| formula | system | functional | remark | log10 θ_mol,eq (fractional, non-reactive) at 250 °C |
|---|---|---|---|---|
| clean Ru(0001) | tetrakis(dimethylamido)hafnium adsorbed on a full inhibitor layer of thiophene (bound by thiophene → C4H4S*; 2.5 per nm²), less one molecule per cell,, supercell area 1.57 nm², p_gas = 10 Pa | transition-state theory on optB88-vdW//r2SCAN+rVV10 | not checked against measurements; with estimated vibrations | -5.6 |